Calculated properties

compound  case  functional  remark  shortest Al–Ni bond length [Å]  longest Al–Ni bond [Å]  Al-Al bond length (min) [Å]  maximum bond distance r_max(Al–Al) [Å]  Al–Ni bond length to the adsorbate [Å]
clean NiAl(110) surface  surface Al atom (bonded to 6 Ni and 4 Al, and to Ni of the adsorbate; level with the adsorbate-free surface's top heavy atom; one of 2 alike) beside intact adsorbed Ni(CO)4, coverage = 1.08/nm2  r2SCAN+rVV10  partly dissociated, with a bond stretched by over 18%; at best metastable, as a reacted form is lower  2.47  2.62  2.84  2.96  2.68